DFT results

otherwise hydrogen-terminated Si(001) 2x1 surface with rebonded SB-type steps, reaction SiH2I2(g) → SiH2I* + I* (dissociative adsorption) at two neighbouring rebonded atoms at a step's foot (bare Si and bare Si), 4.73 nm² supercell / transition-state theory on r2SCAN+rVV10 (remark: this method missed its lab check on barriers) / log10(rate/s⁻¹) per free site from the gas at 1 Torr, 400 °C 3.7 / log10(rate/s⁻¹) per free site from the gas at 1 Torr, 600 °C 3.0 / log10(rate/s⁻¹) per free site from the gas at 1 Torr, 800 °C 2.7 / log10(rate/s⁻¹) per free site from the gas at 1 Torr, 1000 °C 2.5 / log10 k (s⁻¹) for barrier crossing from the adsorbed state, 400 °C 11.6 / log10 k (s⁻¹) for barrier crossing from the adsorbed state, 600 °C 11.8
an O vacancy near the interface of amorphous Al2O3 on amorphous InGa3Zn2O8, 6.3 Å into the amorphous InGa3Zn2O8 from interface 1, at a site bonded to 1 Ga + 2 In + 1 Zn / TASK (remark: one site in one model; shallow levels aren't counted; a lower structure may be missing) / stable charge state at the VBM of amorphous InGa3Zn2O8 2 e / q(EF = E_CBM), a-InGa3Zn2O8 0.00 e
bare anatase TiO2(101), ordered monolayer of the carboxylic acid C11H5F17O2 (R-COOH → RCOO* + H*, R = 1H,1H,2H,2H-perfluorodecyl, H* on a surface anion), 3.45 molecules per nm², 2 per cell / r2SCAN+rVV10 on rev-vdW-DF2 geometries (remark: this kind of calculation missed its lab check; such changes were mostly too negative) / WF shift vs. uncoated substrate (flat-band vacuum-level step) 0.57 eV
Si–O bond cleavage by aqueous HF2⁻ in the low-k organosilicate cluster model Si(CH3)(OH)2-OSi(OH)3, extra explicit waters: 3, etchant: 1 M, mechanism: associative / r2SCAN-D4/SMD//B3LYP-D4 (remark: this method missed its lab check) / Gibbs energy of activation at 25 °C taken as the largest increase from the reactants or any preceding minimum 53.1 kJ mol⁻¹ / log10 of the Eyring rate constant per bond (s⁻¹) at 25 °C and 1 M etchant 3.5
hydrogenated amorphous silicon nitride (SiN:H) with 20% H (modelled as Si44N62H26), reaction Si-H + NH3 → Si-NH2 + H2 of one molecule with one Si-H bond, at one 1.48 Å bond picked for a low transition state, with the attacked Si bonded to H at 1.48, N at 1.72, N at 1.73 and N at 1.75 Å, and the leaving H to 1 Si / rev-vdW-DF2 on r2SCAN+rVV10 geometries (remark: barely checked against measurements; the glass is a bond-switching model; probably about 0.2 eV too low, to judge by coupled cluster on molecules; the highest of 2 saddles) / TS energy (relative to the isolated molecule and bare glass) 0.88 eV / reaction barrier measured from the molecule's most stable state beside the bond 0.64 eV
two-dimensional SnSe monolayer with the SnS-type lattice, at +2% strain along the armchair axis with the other axis held, in a form with no polar shift, on the polar form's lattice / r²SCAN (remark: not checked against measurements) / total energy minus that of the polar form 217.47 meV per 4-atom cell
(0001)-oriented β-Si3N4 with surface concentrations of 6.0 × 10¹⁴ NH2/cm² and 6.0 × 10¹⁴ NH/cm², Cl atom (bonded to Ta) of intact adsorbed TaCl5, 0.67 nm⁻² coverage / PBEsol ΔSCF on r2SCAN+rVV10 geometries (remark: its lab check passed, but had no case like this; a bond of the surface opens) / Cl 2p3/2 core-level binding energy (CLBE, from the surface's pre-adsorption vacuum level, aligned to one measured peak) 201.50 eV
monoclinic HfO2 (P21/c), Zr on Hf's site, charge -1, spin 1/2, about C1 symmetry, nucleus: Hf with 7 O at 2.03 to 2.24 Å, 3.34 Å from the atom with the most spin / HSE06 (remark: hardly checked against measurements for such a metal; the orbital term is left out, and may be large; the isotropic part lacks core polarization) / ¹⁷⁷Hf A-tensor eigenvalue of smallest magnitude -5.50 MHz / principal component of A(¹⁷⁷Hf) with the second-largest magnitude -8.89 MHz / largest-magnitude principal value of the ¹⁷⁷Hf hyperfine tensor -10.1 MHz
amorphous indium gallium zinc oxide with an atomic ratio of In:Ga:Zn = 10:1:1, O atom (neighbours In at 2.12 Å (which has 5 O), In at 2.14 Å (5 O), In at 2.20 Å (5 O), Zn at 2.32 Å (5 O)), undefected host, quenched structure no. 1 / r²SCAN (remark: not checked against measurements; a learned potential made the glass) / O 1s BE shift (initial state only) vs. mean O BE of the defect-free film 0.31 eV
bare Ru(0001), reaction SiMe2(tBu)(NMe2) → SiMe2(tBu)* + NMe2* (SiMe2(tBu)(NMe2) = (tert-butyl)(dimethylamino)dimethylsilane), 1.01 nm² cell / RPBE//r2SCAN+rVV10 (remark: not checked against measurements) / reaction energy from the separated reactants to the adsorbed products, with the surface annealed 0.64 eV
H added to a threefold-coordinated Si atom (bonded to three C) near the interface of SiO2 with the polar surfaces of 4H-SiC, depth 0.8 Å in the 4H-SiC, SiO2 on Si-face (0001), interface 1 / HSE06 (remark: one site in one model; shallow levels aren't counted; a lower structure may be missing) / equilibrium defect charge for any Fermi-level position in the band gap of 4H-SiC 0.00 e
reactant-side complex (gas-phase insertion, MoCl5 + SiF2 → Mo(SiClF2)Cl4), spin multiplicity 2 / ωB97M-V//ωB97X-D3(BJ) (remark: not checked against measurements) / H(298 K) − ΣH(free reactants, 298 K) -25.7 kJ mol⁻¹
5-layer stack of WSe2 in AbA BaB AcA CaC AcA stacking, site order: bottom to top, uppercase = anion / HSE06 on r2SCAN+rVV10 geometries (remark: not checked against measurements) / Ev(Γ) vs. top-surface vacuum level -5.255 eV / proportion of the valence-band-edge state localised in layer 1 from the bottom 3 % / proportion of the valence-band-edge state localised in layer 2 from the bottom 18 % / proportion of the valence-band-edge state localised in layer 3 from the bottom 39 % / proportion of the valence-band-edge state localised in layer 4 from the bottom 32 % / proportion of the valence-band-edge state localised in layer 5 from the bottom 7 %
gaseous Ag(CO), name: carbonylsilver / ωB97M-V//ωB97X-D3(BJ) (remark: not checked against measurements) / vertical IP 6.79 eV / first adiabatic ionization energy 6.31 eV / EA_vert 0.92 eV / electron affinity (adiabatic, anion in loosely held pieces) 1.11 eV / VDE of the anionic complex of weakly interacting fragments 1.13 eV
interstitial H at the Si-terminated CoSi2(111)–N-terminated WC-type TaN(0001) coincidence boundary, areal solute density 1/0.86 nm⁻², commensurate 7:12 surface cells, θ = 10.9°, ε(TaN) = -2.2%, -2.2% / RPBE (remark: the same calculation in r2SCAN missed its lab check; an idealized interface, with no sites tried inside the TaN; a lower structure may exist; the clean interface may be only metastable; the conductor would break within itself first; the fracture surfaces are metastable) / Rice-Wang change in work of separation per solute atom, solute on the TaN fracture surface (negative if embrittling) -1.08 eV
Ta2O5 in non-crystalline form, one H2O molecule, lowest-energy solute site in one amorphous cell, centred 2.45 Å from the nearest atom of the solute-free host, minimum solute–host separation r(H–O) = 1.88 Å / r2SCAN+rVV10 (remark: not checked against measurements; a learned potential made the glass; for the intact gas, which may also react with the glass) / incorporation energy E_inc (free-gas reference, negative means bound) -0.97 eV / zero-point correction to the dissolution energy 0.11 eV
MoF6* → MoF5* + F* on Mo(110) already carrying 14.3 × 10¹⁴ Zn adatoms/cm², supercell area of 1.12 nm² / harmonic transition-state theory on r2SCAN+rVV10//rev-vdW-DF2 (remark: the same calculation in rev-vdW-DF2 missed its lab check on clean surfaces' barriers; DFT didn't follow the whole path; may be too fast, as any rise to the separated fragments isn't counted) / log10 kf(200 °C) in s⁻¹ 3.5 / log10 kf(300 °C) in s⁻¹ 5.0 / log10 kf(400 °C) in s⁻¹ 6.0 / common logarithm of the reaction probability per molecule striking the surface from the gas at 300 °C 0.0
gas-phase ion-pair formation e⁻ + AsHMe2 → AsMe2⁺ + H⁻ + e⁻ / r2SCAN-D4//ωB97X-D3(BJ) (remark: not checked against measurements) / thermochemical threshold Eth(0 K) 10.24 eV
transformation of NH2OH plus Si(OH)3(SiH3) into Si(OH)3(ONH2) plus SiH4 under aqueous conditions, purely implicit solvation in pure water, undissociated molecules at 1 M / ωB97M-V/C-PCM//B3LYP-D4 (remark: checked against only a few measurements) / free energy of reaction ΔGr (T = 25 °C) -116.8 kJ mol⁻¹
reaction of the OH⁻ anion with SiH2(GeH3)–GeH3 (model compound for SiGe) that cleaves the Si–Ge linkage in water, extra explicit waters: 3, etchant: 1 M, mechanism: associative / ωB97M-V/SMD//B3LYP-D4 (remark: this method missed its lab check; the change with temperature is unreliable; ωB97M-V's barriers for Ge and SiGe are far above those from measured etch rates) / Gibbs energy of activation at 80 °C taken as the largest increase from the reactants or any preceding minimum 62.4 kJ mol⁻¹ / log10 of the Eyring rate constant per bond (s⁻¹) at 80 °C and 1 M etchant 3.6
bare Rh(111), C atom (bonded to H and 2 C, and to Rh of the surface; one of 2 alike) of intact adsorbed MgCp2, coverage 1.01 per nm² / r2SCAN ΔSCF on r2SCAN+rVV10 geometries (remark: its lab check passed, but had no case like this; partly dissociated, with a bond stretched by over 18%; at best metastable, as a reacted form is lower) / binding energy of the C 1s photoemission line (zero at the Fermi level, calibrated using one measured line) 283.95 eV
Nb7P4 (C2/m, No. 12) / RPBE//rev-vdW-DF2 (remark: not checked against measurements) / enthalpy of formation at 298 K from solid Nb and black phosphorus (harmonic approximation) -0.885 eV/atom
bare Cu(111) surface, ordered monolayer of the alkyne C14H26 (R-C≡CH → RCC* + ½ H2, R = dodecyl), 4.55 × 10¹⁴ molecules/cm², 1 per cell / BEEF-vdW on rev-vdW-DF2 geometries (remark: not checked against measurements) / energy change per molecule on reaction of the gas with the uncoated surface (negative if energy is released) -1.01 eV / work function of the bare surface 4.98 eV
am-InGaZnO4, Ga atom (bonded to 4 O; 3.27 Å from the defect) at an O vacancy (charge 0; the missing O was bonded to 1 Ga and 2 Zn; nearest metals Zn at 1.6 Å, Ga at 1.7 Å, Zn at 1.8 Å, Zn at 2.7 Å and Zn at 3.3 Å) / LAK on r2SCAN geometries (remark: such values missed their lab check; a learned potential made the glass) / NQCC C_Q for Ga-71 -23.1 MHz